First-principles data

Sb$_{2}$Se$_{2}$ICl (space group #12)
functional: LDA
average volume per atom: 28.8 Å3/atom

CdBeSeTe (space group #9)
functional: HISS
calculated band gap: 2.97 eV

Al$_{4}$Ga$_{2}$Ba (space group #65)
functional: LDA
average volume per atom: 20.2 Å3/atom

Cd$_{2}$I$_{3}$Cl$_{3}$ (space group #5), biaxial ε$_{∥}$ = +1%, (001) plane
functional: HSE06
calculated band gap: 3.35 eV

BaSbSi (space group P-6m2), on the lattice of BaGeSi
functional: PBEsol
DOS near E$_{F}$ (about ±0.2 eV): 0.513 states/eV per atom
direction-averaged Drude plasma frequency: 5.867 eV
ħω_p,ab: 6.749 eV
intraband plasma frequency ω$_{p}$ (E ∥ c): 3.488 eV
ρ × λ (directional average): 12.34 10⁻¹⁶ Ω m²
ρ$_{0λ}$ within the basal plane: 9.717 10⁻¹⁶ Ω m²

NaK$_{2}$I$_{3}$ (space group #71)
functional: PBEsol
hole effective mass (harmonic mean over directions): 0.930 m_0
G$_{VRH}$: 6.81 GPa
Young's modulus (Voigt–Reuss–Hill average): 17.47 GPa
Poisson's ratio ν$_{H}$ in the Hill approximation: 0.283
polycrystalline longitudinal sound velocity: 2.583 km s⁻¹
aggregate shear-wave velocity V$_{S}$: 1.421 km s⁻¹

reidite-type HfSiO$_{4}$, biaxial ε$_{∥}$ = +1.2%, (110) plane
functional: r2SCAN
calculated minimum direct band gap: 5.515 eV

Sn$_{2}$MgGeO$_{4}$ (space group #107)
functional: mBJ
remark: doubtful
hole effective mass (harmonic mean over directions): 2.961 m_0

Ag3Cu (space group I4/mmm)
functional: HSE06
DOS near E$_{F}$ (about ±0.2 eV): 0.234 states/eV per atom
mean Fermi velocity ⟨v$_{F}$⟩: 14.70 10⁵ m/s

AlAuCu$_{6}$ (space group #187)
functional: PBEsol
elastic stiffness coefficient c$_{44}$: 39.78 GPa
Poisson's ratio ν$_{H}$ in the Hill approximation: 0.361
polycrystalline longitudinal sound velocity: 4.740 km s⁻¹
aggregate shear-wave velocity V$_{S}$: 2.208 km s⁻¹
Debye temperature (elastic): 319.4 K

Al$_{2}$Sr$_{3}$O$_{6}$ (space group #139), biaxial ε$_{∥}$ = +1.6%, (001) plane
functional: LDA
calculated band gap: 2.00 eV
measured: unstrained Al2Sr3O6 (Pa-3): band gap = 6.3 eV

Ru$_{4}$W$_{3}$Ta$_{2}$ (space group #164), fixed Ta$_{2}$W$_{3}$Mo$_{4}$ cell
functional: PBEsol
remark: doubtful
DOS near E$_{F}$ (about ±0.2 eV): 1.194 states/eV per atom

ε-In$_{2}$S$_{3}$, biaxial ε$_{∥}$ = +0.5%, (10-10) plane
functional: r2SCAN
lowest Γ-point phonon frequency excluding acoustic modes (imaginary reported as negative): 64.48 1/cm

V$_{4}$Ta$_{2}$CN$_{2}$ (space group #5)
functional: PBEsol
Debye temperature (elastic): 573.8 K

PbVO$_{2}$ (space group #166), -1% axial strain in the [11-20] direction
functional: LDA
DOS near E$_{F}$ (about ±0.2 eV): 0.948 states/eV per atom
mean Fermi velocity ⟨v$_{F}$⟩: 2.229 10⁵ m/s
electron spin polarization in an energy window around E$_{F}$: 89.70 %
largest atomic spin magnetic moment: 1.669 Bohr magnetons

ZrTe$_{2}$ (space group #166)
functional: r2SCAN+D3(BJ)
DOS near E$_{F}$ (about ±0.2 eV): 0.215 states/eV per atom

RbK2LaBr6 (space group R3), -0.5% biaxial strain in the (0001) plane
functional: MACE-MPA-0+D3(BJ) (machine-learned potential)
E$_{strained}$ − E$_{unstrained}$: 0.126 meV per atom
average in-plane stress (tensile positive): -0.097 GPa

Au3Cu (space group P4/mmm)
functional: r2SCAN
crystallographic density D$_{x}$: 16.93 g/cm3
average nearest-neighbour interatomic distance: 2.728 angstrom
cell parameter a: 2.862 angstrom
unit-cell edge length c: 7.834 angstrom
⟨d⟩ from the Au site to its 12 NNs: 2.865 angstrom

CuRh3 (space group I4/mmm)
functional: PBEsol
lowest Γ-point phonon frequency excluding acoustic modes (imaginary reported as negative): 179.4 1/cm
phonon-limited basal-plane resistivity at room temperature: 9.649 micro-ohm cm
300 K lattice-scattering resistivity along c: 26.53 micro-ohm cm
electron-phonon coupling constant λ: 0.353
conduction-electron mean free path at room temperature: 6.035 nm

MoMgF$_{6}$ (space group #148)
functional: LDA
remark: doubtful: it includes the strain energy of another functional's geometry
formation energy from the elements: -3.02 eV/atom

Zn$_{3}$CdS$_{3}$Se (space group #160)
functional: PBEsol
Debye temperature (elastic): 289.9 K

Cd$_{5}$Pt (space group #189)
functional: PET-OMat-S (machine-learned potential)
remark: without LO-TO splitting
highest Γ-point phonon frequency: 146 1/cm

Ba$_{2}$SSe (space group #123)
functional: PBEsol
average volume per atom: 33.5 Å3/atom

Sr3Ga2SnGe (space group Imm2)
functional: SevenNet-l3i5 (machine-learned potential)
remark: without LO-TO splitting
highest Γ-point phonon frequency: 209 1/cm

Pd$_{2}$ReTi$_{3}$ (space group #123), fixed Ti$_{3}$ReNi$_{2}$ cell
functional: HISS
calculated band gap: 0.00 eV

BiCu$_{2}$Ag$_{2}$Sb (space group #115)
functional: HISS
average volume per atom: 20.4 Å3/atom

TiHf$_{3}$CN$_{3}$ (space group #123)
functional: MACE-MPA-0 (machine-learned potential)
bulk modulus: 277 GPa

RuFe$_{2}$Mn (space group #139)
functional: PBEsol
Debye temperature (elastic): 602.3 K

NbRu3Co2 (space group P-6m2)
functional: PBEsol+DMFT
max. long-lived d moment (PM state): 0.625 Bohr magnetons
largest equal-time local magnetic moment of any d shell: 1.718 Bohr magnetons
quasiparticle mass enhancement: 1.639

W$_{2}$Nb$_{3}$TaC$_{3}$ (space group #156)
functional: PBEsol
average volume per atom: 13.2 Å3/atom

In$_{2}$S$_{2}$Se (space group #71), fixed Sc$_{2}$S$_{2}$Se cell
functional: revM06
calculated band gap: 2.76 eV

MgSF (space group C2/m)
functional: AFQMC
atomization energy per atom: 4.121 eV/atom